Li$_{5}$Br$_{4}$F (space group R$\bar{3}$m) | r²SCAN | electron band mass 0.65 m_0